Simulation summary

## Ti adatom on V(110)
RPBE results
remark: the same calculation in r2SCAN+rVV10 missed its lab check on metal adatoms; the slab's magnetism may be an artefact
energy of adsorption from the free atom (negative for stable adsorption): -4.432 eV

## monoclinic HfO2 [P21/c], Ba on Hf's site next to W on Hf's site, charge +1, spin 1/2, about C1 symmetry, nucleus: Hf with 8 O at 2.02 to 2.88 Å, 2.17 Å from the atom with the most spin
HSE06 results
remark: a lower, rearranged state exists; the isotropic part lacks core polarization
isotropic component of the ¹⁷⁷Hf hyperfine tensor: -9.98 MHz
dipolar ¹⁷⁷Hf hyperfine coupling constant T (A∥ = a<sub>iso</sub> + 2T): -0.58 MHz

## a-GaZnO (Ga:Zn = 1:1), Zn atom (neighbours O at 1.93, 1.98, 2.05 and 2.12 Å; nearest metal Zn at 2.60 Å; 4.77 Å from the defect) at an O vacancy holding one H (charge 0; as H on metal; the missing O was bonded to 1 Ga and 2 Zn; nearest metals Ga at 1.7 Å, Zn at 2.0 Å, Zn at 2.1 Å, Ga at 2.9 Å and Zn at 3.3 Å)
HSE06 on r2SCAN geometries results
remark: not checked against measurements; a learned potential made the glass; it may ionize in a larger cell; the isotropic part lacks core polarization; this form is never the stable one in HSE06
zinc-67 isotropic hyperfine constant: 19.2 MHz
smallest-magnitude principal value of the ⁶⁷Zn hyperfine tensor: 18.8 MHz
intermediate-magnitude ⁶⁷Zn A-tensor principal component: 18.9 MHz
largest-magnitude principal value of the ⁶⁷Zn hyperfine tensor: 19.8 MHz

## wet-etch step in which aqueous NH<sub>2</sub>O⁻ breaks the SiHF-Si bond on a Si(100)-like edge of the H-capped Si10 cage, associative attack at 1 molar etchant, with 3 more water molecules included explicitly
ωB97M-V/SMD//B3LYP-D4 results
remark: this method missed its lab check
ΔG<sub>RC</sub> relative to isolated reactants (T = 25 °C): 12.6 kJ/mol
G(first intermediate, adduct) − G(separated reactants) at 25 °C: -46.3 kJ/mol
Gibbs free energy ΔG at 25 °C of the second transition state, in which the Si–O bond forms and hydrogen is transferred, referenced to infinitely separated reactants: 7.6 kJ/mol
Gibbs free energy of the second intermediate (adduct) relative to the separated reactants at 25 °C: -17.6 kJ/mol
Gibbs energy of the third transition state relative to the separated reactants, Si-Si breaks, 25 °C: -16.8 kJ/mol
Gibbs free energy change ΔG from the free reactants to the 3rd intermediate (bond broken, central atom bearing a new group) at 25 °C: -41.6 kJ/mol